r2SCAN meta-GGA gives La2Co3NiB4 (C222) a cell volume per atom of 13.2 A^3/atom.
r2SCAN meta-GGA gives ThScZrP2ON (R3m, no. 160) a D_calc of 6.25 g/cm^3, a formation energy with respect to competing phases of 149 meV per atom and a crystal binding energy relative to isolated atoms of 6.41 eV atom⁻¹.
r2SCAN meta-GGA predicts that Y3MnFe2C6 (Amm2, no. 38) has a cell volume per atom of 12.5 A^3/atom.
r²SCAN+rVV10 predicts that PdC (P3) has an E_f of 0.07 eV atom⁻¹.
r2SCAN meta-GGA gives Cs2Ag2SiF12 (C2/m, no. 12) a cell volume per atom of 17.8 A^3/atom.
r2SCAN meta-GGA predicts that Ba3WInP4 (P2_12_12_1, no. 19) has a net magnetization of 0.00 μ_B/atom.
r2SCAN meta-GGA predicts that Ti3B (Pmn2_1, no. 31) has an E_f of -0.43 eV atom⁻¹.
r2SCAN meta-GGA gives MnGeSi2N5 (C2/m, no. 12) an E_f of -0.70 eV atom⁻¹.